Computed values

- Cr3Co (No. 223): MACE-MPA-0 (machine-learned potential) ΔEf 0.1 eV/atom
- Cu3In (No. 221): WC density of states within about 0.4 eV of the Fermi energy 0.296 states/eV per atom
- ordered Sr1.5Ca1.5Zn (No. 47), superlattice period 1 + 1: r²SCAN calculated density 2.841 g/cm³, mean NN distance 3.430 Å, length of lattice vector a 5.496 Å, unit-cell parameter b 5.532 Å, lattice parameter c 9.878 Å, mean Sr–neighbor distance (12 nearest neighbors) 3.863 Å
- Co3Ni (No. 12): LAK (remark: doubtful: it includes the strain energy of another functional's geometry) ΔEf 0.1 eV/atom
- Nb2Co3Si Laves phase: OFR2 density of states within about 0.4 eV of the Fermi energy 1.127 states/eV per atom
- RbKBa2P2 (No. 115), superlattice period 2 + 2: PBEsol ΔEf -0.6 eV/atom
- AgAu (Pm-3m), 1 + 1 superlattice: MACE-MPA-0 (machine-learned potential) V/N 18 A^3/atom
- Ag2SnAsSe2S2 (P1), 1 + 1 superlattice: MS1 (remark: doubtful: it includes the strain energy of another functional's geometry) ΔEf -0.1 eV/atom